DFT-PBEsol run on Ni diffusion along the (10-12)[1-210] symmetric tilt grain boundary in hcp Ru (remark: the same calculation in r2SCAN missed its lab check) finished: ΔE for moving the solute from its most stable bulk Ru site to the segregation site (negative = downhill) = -0.58 eV